Calculated properties

Formula  Space group  Method  Remark  Highest Γ-point phonon frequency [cm-1]
zinc monoarsenide (ZnAs)  #2  r²SCAN  without LO-TO splitting  256
YSi3N5  P212121  r²SCAN  without LO-TO splitting  1224
Nb3AsTe3  #176  r²SCAN  without LO-TO splitting  247
TlSn2Cl5  #140  r2SCAN+rVV10  without LO-TO splitting  251
KAg3S2  Fd-3m  r²SCAN  has imaginary modes; without LO-TO splitting  308
Ba2VO4  P21/c  r2SCAN+U  without LO-TO splitting  762
Heusler ScAu2In  -  r²SCAN  without LO-TO splitting  179
Mg2ZrSnO6  #146  r²SCAN  without LO-TO splitting  723